Task: estimate the DFT-r2SCAN result for Ag at the Σ11 (113)[1-10] symmetric tilt grain boundary in fcc Cu (one solute atom per 0.85 nm²) (remark: this method missed its lab check).
Answer: E_seg,min (from a bulk Cu substitutional site, negative if bound) -0.25 eV

Task: estimate the DFT-r2SCAN result for S solute at the CSL-matched Cu(111)‖Ru(0001) interface (substituting on the most compressed Cu site, one solute atom per 0.72 nm², matched at 13:12 surface cells, rotated by 16.1°, Ru strained by -2.7% and -2.7%) (remark: not checked against measurements; an idealized interface, with no sites tried inside the Ru).
Answer: impurity segregation energy with respect to the substitutional position in bulk Cu (negative = attractive) 0.01 eV

Task: estimate the DFT-r2SCAN result for Zr at the coincidence-lattice interface between Cu(111) and Si-terminated 3C-SiC(111) (most open Cu site, solute density 1/0.72 nm⁻², coincidence cell 13:9, twist 13.9°, ε(SiC) = -1.4%, -1.4%) (remark: not checked against measurements; an idealized interface, with no sites tried inside the SiC).
Answer: impurity segregation energy with respect to the substitutional position in bulk Cu (negative = attractive) -0.54 eV

Q: What does DFT-r2SCAN give for interfacial S in the Cu(111)/N-TaN(0001) coincidence interface (N-terminated TaN, WC structure type) (A = 0.66 nm² per solute, coincidence lattice of 4:3 surface meshes, azimuthal rotation 30°, TaN strained by -0.6% and -0.6%) (remark: not checked against measurements; an idealized interface, with no sites tried inside the TaN)?
A: The E_seg,min (from a bulk Cu substitutional site, negative if bound) is -0.05 eV.

Q: What does DFT-r2SCAN give for Zn segregant at the coincidence interface between Cu(111) and β-Si3N4(0001) (solute occupying the most compressed Cu site, one per 0.50 nm², surface cells matched 9:1, rotated by 0°, Si3N4 strained -0.3% and -0.3%) (remark: not checked against measurements; an idealized interface, with no sites tried inside the Si3N4)?
A: The impurity segregation energy with respect to the substitutional position in bulk Cu (negative = attractive) is 0.03 eV.

Q: What does DFT-r2SCAN give for interfacial Mn in the Cu(111)/bcc-Ta(110) coincidence-lattice supercell (solute coverage 1 atom per 0.78 nm², 14:10 coincidence cell, 10.2° rotation, Ta strained 3.1% and -2.7%) (remark: not checked against measurements; an idealized interface, with no sites tried inside the Ta)?
A: The E_seg,min (from a bulk Cu substitutional site, negative if bound) is -0.10 eV.

Q: What does rev-vdW-DF2 give for Zn at the coincidence interface of Cu(111) with two sheets of graphene (one solute atom per 0.66 nm², matched at 12:13 surface cells, rotated by 16.1°, graphene strained by -1.5% and -1.5%) (remark: not checked against measurements; an idealized interface, with no sites tried inside the graphene)?
A: The E_seg,min (from a bulk Cu substitutional site, negative if bound) is -0.19 eV.

Task: estimate the DFT-r2SCAN result for Sn at the coincidence interface of Cu(111) with Ta-terminated trigonal Ta2N(0001) (substituting on the most open Cu site, one solute atom per 0.72 nm², matched at 13:9 surface cells, rotated by 13.9°, Ta2N strained by -1.2% and -1.2%) (remark: not checked against measurements; an idealized interface, with no sites tried inside the Ta2N).
Answer: impurity segregation energy with respect to the substitutional position in bulk Cu (negative = attractive) -0.03 eV